DFT results

compound	case	functional	remark	oxygen binding energy (positive when bound, relative to the free atom) for a charge-conserving reaction at q = -1 [eV]	oxygen binding energy referenced to the free atom for a Fermi level at the silicon valence band edge (positive when bound) [eV]	O binding energy with respect to the isolated atom, Fermi energy at the centre of the Si band gap (positive if binding is favourable) [eV]	energy required to remove O as a free atom with EF at the bottom of the Si conduction band [eV]
Si dangling bond (backed by two Si and one O) with added O near the interface of HfO2/SiO2 on Si(001)	at a depth of 0.5 Å in Si, measured from interface 4 between its lower (001) face and SiO₂	HSE06	one site in one model; the site was built around H, so may be tight; a lower structure may be missing; the passivant also bonds to other atoms; includes a wider rearrangement of the stack; not checked against measurements	6.78	5.44	6.25	6.78